Computed values

With rev-vdW-DF2, we obtain for surface-bound MoO$_2$(acac) on Mo(111) (acac: acetylacetonate) a shortest bond from adsorbate Mo to surface Mo of 2.58 Å, a shortest bond from adsorbate C to surface Mo of 2.28 Å, a shortest bond from adsorbate O to surface Mo of 2.01 Å, a longest C-C bond length within the adsorbate of 1.52 Å, a longest Mo-O bond length within the adsorbate of 2.13 Å and a longest C-O bond length within the adsorbate of 1.43 Å.

Calculations on Mo(NH$_2$)(HI)I adsorbed on the Mo/N-terminated (001) surface of β-Mo$_2$N with rev-vdW-DF2 (remark: some starts fell apart, so it may be short-lived) yield a shortest bond from adsorbate Mo to surface Mo of 2.27 Å, a shortest bond from adsorbate I to surface Mo of 2.81 Å, a shortest bond from adsorbate N to surface Mo of 2.14 Å, a longest Mo-I bond length within the adsorbate of 2.87 Å, a I-H bond length within the adsorbate of 1.70 Å and a Mo-N bond length within the adsorbate of 2.11 Å.